Simulation summary

hydroxylated rutile SnO2(110), with 4.7 terminal OH and 4.7 bridging OH per nm², after adsorbing 3.1 HF per nm², surface unit cell of 1.29 nm² by r2SCAN+rVV10 (remark: sensitive to the slab's thickness) => mean Bader charge of added F bonded to 1 Sn -0.76 e, average F-Sn distance for added F with 1 bonded Sn neighbors 1.973 Å
reaction Mo(C6H6)* → Mo(cyclo[CCHCHCHCHCH])* + H* on Si-terminated tetragonal MoSi2(112) precovered with 9.7 Si per nm², 1.24 nm² surface supercell by rev-vdW-DF2 (remark: the layer has a lower arrangement that the search missed; the barrier may be far too high, as the path may not begin at the reactant's lowest pose; the surface itself rearranges; counts from the reactant's rearranged layer; the top may be too high, as its layer is in a higher form than the reactant's; the barrier may be too low, as DFT didn't follow the whole path) => stretched C-H bond length in the TS geometry (bond breaking) 1.67 Å, magnitude of the imaginary frequency at the transition state in the rigid-slab approximation 728 cm-1, Bader charge on the adsorbate in the transition state (net) -0.02 e, ΔE_ZPE‡ for the forward reaction -0.18 eV
the aqueous reaction HCl + Y(OH)2(OYF(OH)(H2O))(H2O) → YFCl(OH)(H2O) + Y(OH)3(H2O), undissociated molecules at 1 mol/L in pure water, no explicit solvent by LC-ωPBE-D3(BJ)/SMD//B3LYP-D4 (remark: checked against only a few measurements) => reaction Gibbs energy Δ_rG at 25 °C -32.4 kJ mol⁻¹
a Ga vacancy with added H near the interface of amorphous HfO2 on amorphous InGa3Zn2O8, 3.0 Å into the amorphous InGa3Zn2O8 from interface 1 by r2SCAN meta-GGA (remark: one site in one model; the passivant doesn't stay bonded at the defect; its depth differs with its charge; this method missed its lab check) => O-H bond length, charge state +1 0.972 Å, ω_e of the O-H stretch, charge state +1 3622 cm-1, anharmonic O-H stretch vibration wavenumber, q = +1 3421 cm-1, harmonic O-D stretching-mode wavenumber in the +1 charge state 2637 cm-1, anharmonic O-D stretch wavenumber at charge state +1 2530 cm-1
bixbyite In2O3 (space group Ia-3), In-site vacancy complexed with F on the O site, ground-state configuration in each charge state by DD-r2SCAN (remark: not checked against measurements) => relaxation volume in charge state -2 with the Fermi level at the valence band maximum 6.5 Å3, charge-state -2 relaxation volume, Fermi level pinned to the conduction band edge -4.8 Å3, minimum dE_f/dε over defect orientations for biaxial tensile strain in the (001) plane, q = -2, E_F at the VBM -88 meV/%, upper bound over defect orientations of the formation energy change per unit tensile biaxial strain in the (001) plane, charge -2, Fermi level at VBM -56 meV/%, lowest slope of formation energy vs. tensile strain among defect orientations, uniaxial stress along [110], charge -2, Fermi level at the valence band maximum -60 meV/%, max. dE_f/dε over orientations (uniaxial stress ∥ [110], tensile ε > 0, q = -2, E_F = E_VBM) 15 meV/%
the reaction cyclo[CH2CH2CH2CH2CH]* → cyclo[CH2CH2CH2CHCH]* + H* on Si-terminated C54-TiSi2(111) by harmonic transition-state theory on r2SCAN+rVV10//rev-vdW-DF2 (remark: the same calculation in rev-vdW-DF2 missed its lab check on barriers) => log10 of the forward rate constant in s⁻¹ at 200 °C 0.4, log10 of the forward rate constant in s⁻¹ at 300 °C 2.6, log10 of the forward rate constant in s⁻¹ at 400 °C 4.2, common logarithm of the rate constant of the back reaction in s⁻¹ per site, at 300 °C and unit coverages 5.8
Ni(cyclo[CCHCHCHCH]) adsorbed on Si-terminated NiSi2(111) by rev-vdW-DF2 (remark: some starts fell apart, so it may be short-lived) => shortest Ni-Si distance (adsorbate Ni, surface Si) 2.35 Å, shortest bond between an Ni atom of the adsorbate and an Ni atom of the surface 2.40 Å, shortest C-Si distance (adsorbate C, surface Si) 1.87 Å, r_max(Ni–C), adsorbate-internal bonds 2.12 Å, longest C–C bond in the adsorbed species 1.44 Å
cubic Nb (space group Im-3m), substitutional Mn on the Nb site at the 1/2⟨111⟩ edge dislocation, 1/2⟨111⟩(110) slip system, dislocation line along ⟨112⟩, one defect every 8.0 Å along the dislocation by DFT (PBEsol) => nearest-neighbor distance of Mn at the dislocation core 2.38 Å, net charge of Mn at the dislocation core from Löwdin population analysis 0.33 e, distance r from the core center, most stable site 2.1 Å, excess Voronoi volume of its most stable site in the clean dislocation core -3.1 %
amorphous HfO2 with 6.7 OH per nm², reaction O-H* + Hf(OtBu)4 → O-Hf(OtBu)3* + tBuOH (Hf(OtBu)4 = tetrakis(tert-butoxo)hafnium) at a full inhibitor layer of butylphosphonic acid (bound by BuPO3H2 + OH* → PC4H10O3* + H2O; 3.3 per nm²), 1.19 nm² cell by optB88-vdW//r2SCAN+rVV10 (remark: not checked against measurements; from a constrained structure, not a true saddle; one patch of a glass that a learned potential made; other bonds change too) => E_TS relative to the separated reactants 5.73 eV, ΔE_TS, inhibited minus uninhibited surface, each at its best site 7.78 eV
a free-standing (-111) film of 6 cation layers cut from monoclinic (P21/c) HfO2, bare, doped with 2 Sm for Hf and 1 O vacancy per 44 Å² cell, dopants in the outermost cation layer by one-shot HSE06 on r2SCAN+rVV10 orbitals and geometries (remark: not checked against measurements; the k-mesh can miss a band edge; 4f levels left out) => IE (dopant-side face) 6.30 eV, IE (face away from the dopants) 7.60 eV, electron affinity of the surface near the dopants 1.41 eV, electron affinity of the far surface 2.70 eV, calculated band-gap energy (counting any surface states) 4.89 eV
gaseous MoCl(CO)4, name: tetracarbonylchloromolybdenum by ωB97M-V//ωB97X-D3(BJ) => Mo(4d) character of the attached electron's orbital at the anion's equilibrium geometry 54 %, O(2p) character of the attached electron's orbital at the anion's equilibrium geometry 20 %, C(2p) character of the attached electron's orbital at the anion's equilibrium geometry 15 %, Cl(3p) character of the attached electron's orbital at the anion's equilibrium geometry 6 %, RMS radius of the excess-electron orbital in the relaxed anion 1.9 Å
gaseous SiHCl2F by ωB97X-D3(BJ) => permanent electric dipole moment (μ) 1.05 D